r²SCAN run on monoclinic K₄P₂S₆·4H₂O (#14) finished: rms displacement at 298 K (P, a) = 0.126 Å, rms displacement at 298 K (P, b) = 0.125 Å, rms displacement at 298 K (P, c) = 0.120 Å, rms displacement at 298 K (O, a) = 0.162 Å, rms displacement at 298 K (O, b) = 0.190 Å, rms displacement at 298 K (O, c) = 0.159 Å
r²SCAN+U run on Ti3V2O9 (C2/c) finished: rms displacement at 298 K (Ti, a) = 0.069 Å, rms displacement at 298 K (Ti, b) = 0.063 Å, rms displacement at 298 K (Ti, c) = 0.069 Å, rms displacement at 298 K (V, a) = 0.057 Å, rms displacement at 298 K (V, b) = 0.060 Å, rms displacement at 298 K (V, c) = 0.061 Å
r²SCAN run on orthorhombic La₂SiO₄Se (#57) finished: rms displacement at 298 K (O, a) = 0.081 Å, rms displacement at 298 K (O, b) = 0.085 Å, rms displacement at 298 K (O, c) = 0.083 Å, rms displacement at 298 K (Se, a) = 0.095 Å, rms displacement at 298 K (Se, b) = 0.116 Å, rms displacement at 298 K (Se, c) = 0.097 Å
r²SCAN run on monoclinic Cs₃(HSeO₄)(SeO₄) (#11) finished: rms displacement at 298 K (Cs, a) = 0.168 Å, rms displacement at 298 K (Cs, b) = 0.145 Å, rms displacement at 298 K (Cs, c) = 0.159 Å, rms displacement at 298 K (H, a) = 0.159 Å, rms displacement at 298 K (H, b) = 0.188 Å, rms displacement at 298 K (H, c) = 0.226 Å
r²SCAN run on orthorhombic ZrFe₄Si₂ (#58) finished: rms displacement at 298 K (Si, a) = 0.071 Å, rms displacement at 298 K (Si, b) = 0.074 Å, rms displacement at 298 K (Si, c) = 0.064 Å
r²SCAN+U run on orthorhombic CoGa₂O₄ (#74) finished: rms displacement at 298 K (Co, a) = 0.066 Å, rms displacement at 298 K (Co, b) = 0.064 Å, rms displacement at 298 K (Co, c) = 0.064 Å, rms displacement at 298 K (Ga, a) = 0.064 Å, rms displacement at 298 K (Ga, b) = 0.059 Å, rms displacement at 298 K (Ga, c) = 0.059 Å
r²SCAN+rVV10 run on trigonal Ba₃TeSe₂ (#164) finished: rms displacement at 298 K (Ba, c) = 0.106 Å, rms displacement at 298 K (Ba, perpendicular to c) = 0.104 Å, rms displacement at 298 K (Te, c) = 0.105 Å, rms displacement at 298 K (Te, perpendicular to c) = 0.108 Å, rms displacement at 298 K (Se, c) = 0.109 Å, rms displacement at 298 K (Se, perpendicular to c) = 0.106 Å
r²SCAN+rVV10 run on trigonal TiMoTe₃F (#156) finished: rms displacement at 298 K (F, c) = 0.099 Å, rms displacement at 298 K (F, perpendicular to c) = 0.197 Å
r²SCAN run on Hf2TlC (P63/mmc) finished: rms displacement at 298 K (Hf, c) = 0.055 Å, rms displacement at 298 K (Hf, perpendicular to c) = 0.056 Å, rms displacement at 298 K (Tl, c) = 0.065 Å, rms displacement at 298 K (Tl, perpendicular to c) = 0.090 Å, rms displacement at 298 K (C, c) = 0.070 Å, rms displacement at 298 K (C, perpendicular to c) = 0.062 Å
r²SCAN run on orthorhombic Sr₂MnS₃ (#62) finished: rms displacement at 298 K (S, a) = 0.099 Å, rms displacement at 298 K (S, b) = 0.096 Å, rms displacement at 298 K (S, c) = 0.100 Å
r²SCAN run on orthorhombic SmRhO₃ (#62) finished: rms displacement at 298 K (O, a) = 0.074 Å, rms displacement at 298 K (O, b) = 0.080 Å, rms displacement at 298 K (O, c) = 0.076 Å
r²SCAN run on orthorhombic Ca₂NbO₃N (#36) finished: rms displacement at 298 K (Ca, a) = 0.074 Å, rms displacement at 298 K (Ca, b) = 0.084 Å, rms displacement at 298 K (Ca, c) = 0.085 Å, rms displacement at 298 K (Nb, a) = 0.065 Å, rms displacement at 298 K (Nb, b) = 0.062 Å, rms displacement at 298 K (Nb, c) = 0.060 Å
r²SCAN run on Na2ZrGe2O7 (P-1) finished: rms displacement at 298 K (Na, a) = 0.159 Å, rms displacement at 298 K (Na, b) = 0.122 Å, rms displacement at 298 K (Na, c) = 0.122 Å, rms displacement at 298 K (Zr, a) = 0.068 Å, rms displacement at 298 K (Zr, b) = 0.073 Å, rms displacement at 298 K (Zr, c) = 0.071 Å
r²SCAN+rVV10 run on 4Hc-TaSe₂ (#186) finished: rms displacement at 298 K (Ta, c) = 0.088 Å, rms displacement at 298 K (Ta, perpendicular to c) = 0.071 Å, rms displacement at 298 K (Se, c) = 0.084 Å, rms displacement at 298 K (Se, perpendicular to c) = 0.081 Å
r²SCAN run on monoclinic Ca₂ScVO₆ (#14) finished: rms displacement at 298 K (Ca, a) = 0.088 Å, rms displacement at 298 K (Ca, b) = 0.086 Å, rms displacement at 298 K (Ca, c) = 0.090 Å, rms displacement at 298 K (Sc, a) = 0.068 Å, rms displacement at 298 K (Sc, b) = 0.067 Å, rms displacement at 298 K (Sc, c) = 0.068 Å
r²SCAN run on DyAsSe (Pnma) finished: rms displacement at 298 K (Dy, a) = 0.083 Å, rms displacement at 298 K (Dy, b) = 0.071 Å, rms displacement at 298 K (Dy, c) = 0.072 Å, rms displacement at 298 K (As, a) = 0.084 Å, rms displacement at 298 K (As, b) = 0.083 Å, rms displacement at 298 K (As, c) = 0.081 Å
r²SCAN run on monoclinic SrNb₂O₆ finished: rms displacement at 298 K (Sr, a) = 0.072 Å, rms displacement at 298 K (Sr, b) = 0.074 Å, rms displacement at 298 K (Sr, c) = 0.098 Å, rms displacement at 298 K (Nb, a) = 0.062 Å, rms displacement at 298 K (Nb, b) = 0.063 Å, rms displacement at 298 K (Nb, c) = 0.061 Å
r²SCAN run on orthorhombic Na₂B₂S₅ (#62) finished: rms displacement at 298 K (S, a) = 0.148 Å, rms displacement at 298 K (S, b) = 0.198 Å, rms displacement at 298 K (S, c) = 0.151 Å
r²SCAN+U run on MnAuO3 (P21/m) finished: rms displacement at 298 K (O, a) = 0.097 Å, rms displacement at 298 K (O, b) = 0.073 Å, rms displacement at 298 K (O, c) = 0.094 Å
r²SCAN+rVV10 run on monoclinic Ca₆Bi₂AsP (#14) finished: rms displacement at 298 K (As, a) = 0.103 Å, rms displacement at 298 K (As, b) = 0.096 Å, rms displacement at 298 K (As, c) = 0.106 Å, rms displacement at 298 K (P, a) = 0.102 Å, rms displacement at 298 K (P, b) = 0.096 Å, rms displacement at 298 K (P, c) = 0.099 Å
r²SCAN+rVV10 run on Ba8Te4Se3S (R-3m) finished: rms displacement at 298 K (Ba, c) = 0.109 Å, rms displacement at 298 K (Ba, perpendicular to c) = 0.109 Å, rms displacement at 298 K (Te, c) = 0.108 Å, rms displacement at 298 K (Te, perpendicular to c) = 0.111 Å, rms displacement at 298 K (Se, c) = 0.112 Å, rms displacement at 298 K (Se, perpendicular to c) = 0.110 Å
r²SCAN+U run on orthorhombic SmVO₃ (#62) finished: rms displacement at 298 K (O, a) = 0.073 Å, rms displacement at 298 K (O, b) = 0.074 Å, rms displacement at 298 K (O, c) = 0.075 Å
r²SCAN run on tetragonal Mg₂CdZnS₄ (#121) finished: rms displacement at 298 K (Mg, c) = 0.111 Å, rms displacement at 298 K (Mg, perpendicular to c) = 0.110 Å, rms displacement at 298 K (Cd, c) = 0.124 Å, rms displacement at 298 K (Cd, perpendicular to c) = 0.117 Å, rms displacement at 298 K (Zn, c) = 0.110 Å, rms displacement at 298 K (Zn, perpendicular to c) = 0.111 Å
r²SCAN run on double perovskite Sr₂YTaO₆ finished: rms displacement at 298 K (Ta, a) = 0.056 Å, rms displacement at 298 K (Ta, b) = 0.056 Å, rms displacement at 298 K (Ta, c) = 0.055 Å, rms displacement at 298 K (O, a) = 0.088 Å, rms displacement at 298 K (O, b) = 0.092 Å, rms displacement at 298 K (O, c) = 0.091 Å